Calculated properties

crystal	space group	method	volume at 300 K with vibrations by r2SCAN [Å³ per atom]
hexagonal Ca3SbBO3	P63/mmc	r2SCAN, at 300 K with vibrations	18.50